{"formula": "PCl3 adsorbed on α-quartz SiO2(0001) with 9.7 geminal silanols per nm²", "case": "coverage 0.70 per nm², intact", "xc": "ωB97M-V//r²SCAN+rVV10", "remark": "the same calculation in r2SCAN+rVV10 missed its lab check", "adsorption energy (negative if bound) [eV]": -0.38}